Calculated properties

Sc₆Ir₂In (space group Immm); r²SCAN; mean Bader basin volume (Sc): 14.5 Å³; mean Bader basin volume (Ir): 33.0 Å³; mean Bader basin volume (In): 40.0 Å³
KCaSiO₃(OH) (space group P2₁); r²SCAN; mean Bader basin volume (K): 17.3 Å³; mean Bader basin volume (Ca): 12.7 Å³; mean Bader basin volume (H): 1.3 Å³; mean Bader basin volume (Si): 2.9 Å³; mean Bader basin volume (O): 16.8 Å³
Sr₅Sn₂As₆ (space group Pbam); r²SCAN+rVV10; mean Bader basin volume (Sr): 20.0 Å³; mean Bader basin volume (Sn): 24.4 Å³; mean Bader basin volume (As): 37.5 Å³
Zr3Al3C5 (space group P63/mmc); r²SCAN; mean Bader basin volume (Zr): 11.7 Å³; mean Bader basin volume (Al): 4.2 Å³; mean Bader basin volume (C): 17.3 Å³
ZnV₄(PO₄)₆ (space group P1̄); r²SCAN+U; mean Bader basin volume (Zn): 9.3 Å³; mean Bader basin volume (V): 6.9 Å³; mean Bader basin volume (P): 2.8 Å³; mean Bader basin volume (O): 14.1 Å³
ZnSn₃(P₂O₇)₂ (space group P2₁/c); r²SCAN; mean Bader basin volume (Zn): 11.5 Å³; mean Bader basin volume (Sn): 21.3 Å³; mean Bader basin volume (P): 2.8 Å³; mean Bader basin volume (O): 15.4 Å³
Sr₂LaSi₄ (space group Immm); r²SCAN; mean Bader basin volume (Sr): 20.9 Å³; mean Bader basin volume (La): 24.0 Å³; mean Bader basin volume (Si): 26.9 Å³
Mg2SnSiP4 (space group I-4); r²SCAN; mean Bader basin volume (Mg): 6.9 Å³; mean Bader basin volume (Sn): 22.2 Å³; mean Bader basin volume (Si): 8.9 Å³; mean Bader basin volume (P): 34.6 Å³
TlBaBr₃ (space group Cmcm); r²SCAN+rVV10; mean Bader basin volume (Tl): 33.1 Å³; mean Bader basin volume (Ba): 27.9 Å³; mean Bader basin volume (Br): 42.6 Å³
PtAu₂Al₆ (space group Immm); r²SCAN; mean Bader basin volume (Pt): 39.5 Å³; mean Bader basin volume (Au): 37.5 Å³; mean Bader basin volume (Al): 7.6 Å³
Y₂MgInC (space group P4/mmm); r²SCAN; mean Bader basin volume (Y): 16.9 Å³; mean Bader basin volume (Mg): 7.1 Å³; mean Bader basin volume (In): 44.6 Å³; mean Bader basin volume (C): 23.1 Å³
PtGeS (space group Pca2₁); r²SCAN; mean Bader basin volume (Pt): 19.3 Å³; mean Bader basin volume (Ge): 13.9 Å³; mean Bader basin volume (S): 18.1 Å³
AgInF₆ (space group R3̄); r²SCAN; mean Bader basin volume (Ag): 12.3 Å³; mean Bader basin volume (In): 11.2 Å³; mean Bader basin volume (F): 14.6 Å³
MgHf₂Zr₆ (space group P6̄m2); r²SCAN; mean Bader basin volume (Mg): 11.4 Å³; mean Bader basin volume (Hf): 23.6 Å³; mean Bader basin volume (Zr): 24.8 Å³
Y6Sb3AsSe2 (space group C2/m); r²SCAN+rVV10; mean Bader basin volume (Y): 16.4 Å³; mean Bader basin volume (Sb): 40.1 Å³; mean Bader basin volume (As): 34.9 Å³; mean Bader basin volume (Se): 33.3 Å³
CsKS₃ (space group Cmc2₁); r²SCAN+rVV10; mean Bader basin volume (Cs): 35.4 Å³; mean Bader basin volume (K): 21.9 Å³; mean Bader basin volume (S): 30.5 Å³